Calculations on tetragonal Ga2CoCr2 [I4/mmm] with BEEF-vdW yield a largest atomic moment of 1.37 μB, a magnetisation of 0.00 T, a size of the spin polarisation at Fermi level of 0.00 % and a lead of parallel spins over the best other order of -15 meV per magnetic atom. Calculations on the (20-3) surface of Ta4Mn5CoAl2 [C2/m] with r2SCAN meta-GGA yield a surface energy of 2.66 J/m2. Calculations on hexagonal PdFeRe2 [P-6m2] with r2SCAN meta-GGA yield a volume of 14.0 Å³/atom. Calculations on trigonal Al2MgSb2Se4 [P-3m1] with vdW-DF3-opt2 yield a density of 4.40 g/cm³ and an energy above competing phases of 55 meV/atom. With r2SCAN+rVV10, we obtain for KCrTe2 [R-3m] an energy of formation of -0.81 eV/atom. With r2SCAN+U, we obtain for monoclinic TiGa3O6 [C2/m] a volume of 12.5 Å³/atom. With r2SCAN+rVV10, we obtain for Co2GaTaS6 [I41/amd] an energy of formation of -0.69 eV/atom. Calculations on monoclinic TaFeAcSrO6 [Pc] with r2SCAN+U yield an energy of formation of -3.16 eV/atom. Calculations on orthorhombic NbCo2Si [Cmc21] with r2SCAN meta-GGA yield a net moment of 0.00 μB/atom. Calculations on hexagonal thorium(IV) carbide (ThC) [P63/mmc] with r2SCAN meta-GGA yield a density of 10.67 g/cm³, an energy above competing phases of 331 meV/atom, a cohesive energy of 6.86 eV/atom and a states at Fermi level of 0.53 per eV per atom. Measurements on ThC (cubic, Fm-3m) find a density of 10.67 g/cm³ (theoretical) and a cohesive energy of 7.35 eV per atom (atomization energy from thermochemical data at 298 K). Calculations on cubic copper monofluoride (CuF) [Fm-3m] with r2SCAN meta-GGA (remark: the magnetic order is undecided) yield a largest atomic moment of 0.06 μB, a magnetisation of 0.03 T, a size of the spin polarisation at Fermi level of 85 % and a lead of parallel spins over the best other order of 1.4 meV per magnetic atom. With r2SCAN meta-GGA, we obtain for cubic barium difluoride an energy of formation of -4.18 eV/atom. Measurements on it find a formation enthalpy of -1208 kJ/mol (298 K).